Computed values

formula	system	method	remark	result
Si dangling bond (backed by three Si) with added S near the interface of SiO2 on Si0.75Ge0.25(001) strained to Si	located in Si0.75Ge0.25, interface 2 at a distance of 0.8 Å	HISS	one site in one model; the site was built around H, so may be tight; a lower structure may be missing; the passivant also bonds to other atoms; the defect moves or rebonds away from this site; a nearby site is lower; not checked against measurements	binding energy Eb referenced to an isolated S atom, positive for a bound state, with the defect charge unchanged at 0 3.83 eV; S binding energy Eb (free-atom reference, positive if bound, EF at Si0.75Ge0.25 midgap) 3.83 eV; energy cost of removing the bound S as a free atom with EF at the conduction band edge of Si0.75Ge0.25 3.66 eV
an O vacancy with added S near the interface of amorphous Al2O3 on β-Ga2O3(-201)	1.1 Å into the β-Ga2O3 from interface 1	HISS	one site in one model; not checked against measurements	binding energy Eb referenced to an isolated S atom, positive for a bound state, with the defect charge unchanged at +2 1.52 eV; binding energy Eb referenced to an isolated S atom, positive for a bound state, with the defect charge unchanged at +1 2.37 eV; binding energy Eb referenced to an isolated S atom, positive for a bound state, with the defect charge unchanged at 0 2.83 eV; binding energy (positive if bound) relative to a free S atom (Fermi level at the VBM of β-Ga2O3) 1.52 eV; binding energy (positive if bound) relative to a free S atom (Fermi level at mid-gap of β-Ga2O3) 1.94 eV; binding energy (positive if bound) relative to a free S atom (Fermi level at the CBM of β-Ga2O3) 2.83 eV
an O vacancy with added S near the interface of amorphous HfO2 on amorphous InGa3Zn2O8	0.2 Å into the amorphous HfO2 from interface 1	r2SCAN meta-GGA	one site in one model; includes a wider rearrangement of the stack; a lower structure may be missing; the defect moves or rebonds away from this site; not checked against measurements	binding energy Eb referenced to an isolated S atom, positive for a bound state, for the Fermi level at the conduction band minimum of amorphous InGa3Zn2O8 2.67 eV
an O vacancy with added S near the interface of amorphous La2O3 on amorphous SiO2	0.5 Å into the amorphous La2O3 from interface 1	HISS	one site in one model; not checked against measurements	binding energy Eb referenced to an isolated S atom, positive for a bound state, with the defect charge unchanged at +1 3.88 eV; binding energy Eb referenced to an isolated S atom, positive for a bound state, with the defect charge unchanged at 0 5.20 eV; energy released on binding a free S atom, with the Fermi level at mid-gap of amorphous La2O3 5.20 eV
an As dangling bond (backed by one As, one Ga and one In) with added S near the interface of Al2O3 on As-terminated In0.5Ga0.5As(001)	0.9 Å into the In0.5Ga0.5As from interface 1, the upper As-terminated (001) face of In0.5Ga0.5As against Al2O3	HISS	one site in one model; the site was built around H, so may be tight; a lower structure may be missing; the passivant also bonds to other atoms; includes a wider rearrangement of the stack; not checked against measurements	binding energy Eb referenced to an isolated S atom, positive for a bound state, with the defect charge unchanged at +1 3.50 eV
an O vacancy with added S near the interface of amorphous Al2O3 on amorphous InGaZnO4	0.6 Å into the amorphous Al2O3 from interface 1	HSE06 hybrid DFT	one site in one model; a lower structure may be missing; the passivant doesn't stay bonded at the defect; includes a wider rearrangement of the stack; an unsure charge correction; its depth differs with its charge; not checked against measurements	detachment energy of sulfur as a free atom when the Fermi level lies at the valence band edge of amorphous InGaZnO4 6.93 eV